Al6PtY2Ge4 (R-3m), As_Ge (7-fold site), 1/16 substitution
functional: BEEF-vdW
remark: doubtful: it includes the strain energy of another functional's geometry
energy of substitution: -0.25 eV

SnBePAs (Cc), B_Be, 1/8 substitution
functional: r2SCAN
energy of substitution: 1.83 eV

InPt3 (C2/m), Sn_In, 1/8 substitution
functional: PET-MAD-S 1.6 (machine-learned potential)
energy of substitution: 0.15 eV

Zn3NiRh2 (P-3m1), Al_Zn (next to 1 Ni, 7 Rh and 6 Zn), 1/18 substitution
functional: r²SCAN+rVV10
energy of substitution: -1.62 eV

IrTa (Pmma), Mo_Ir (site 2 of 2), 1/12 substitution
functional: r²SCAN+SOC
remark: doubtful: the cell, or its vacuum, may be too small for this result
energy of substitution: 1.43 eV

Pt2TaSe6 (P-3m1), Nb_Ta, 1/4 substitution
functional: r²SCAN+D3(BJ)
energy of substitution: -0.19 eV

Mo4V (R-3m), Zr_V, 1/7 substitution
functional: r2SCAN
remark: doubtful
energy of substitution: 0.59 eV

YCuPbS3 (Pnma), Bi substituting for Pb, 1 in 8
functional: vdW-DF-cx
remark: doubtful: it includes the strain energy of another functional's geometry
energy of substitution: 1.74 eV